Computed values

We ran G0W0 from r2SCAN on NiMo3 [#223] and found that its lifetime of electrons at 2 eV by G0W0 is 8.7 fs, its inelastic mean free path of electrons at 2 eV by G0W0 is 3.6 nm, its inelastic mean free path of electrons at 5 eV by G0W0 is 0.9 nm, its lifetime of holes at 2 eV by G0W0 is 4.0 fs and its inelastic mean free path of holes at 2 eV by G0W0 is 0.7 nm.
When BaMn2O(PO4)2 [Pnma] is calculated with r2SCAN+U, the density is 4.02 g/cm³ and the energy above competing phases is 28 meV/atom.